Calculated properties

- monoclinic zirconium tritelluride [P21/m], phosphorus at the tellurium position (site 3 of 3), 1-in-24 replacement: rMS-RPBEl (remark: doubtful: it includes the strain energy of another functional's geometry) substitution energy 1.5 eV
- Mg12In3Bi [P4/mmm], Pb substituting for Mg (site 1 of 5), 1 in 24: r2SCAN meta-GGA density of states within about 0.4 eV of the Fermi level 0.358 states/eV per atom